PBEsol+U gives a nanosheet of MgH₂O₂ (remark: without LO-TO splitting) a highest-frequency Γ mode without LO–TO splitting of 3838 1/cm.